{"formula": "Co adatom on Co(1 ML)/Ru(0001), pseudomorphic", "xc": "GGA-PBEsol", "remark": "it's partly embedded in the top layer; the added element's arrangement is assumed", "distance to the nearest Co atom (at its lowest site) [Å]": 2.17, "height above the clean surface's outermost atom (at its lowest site) [Å]": 0.89, "magnitude of its Hirshfeld spin moment (at its lowest site) [μB]": 1.85}